## MgZnS2 (I-42d)
DFT (r2SCAN) results
net spin moment: 0.00 μ_B/atom

## YCu2GeSi (I4mm)
DFT (r2SCAN) results
net spin moment: 0.00 μ_B/atom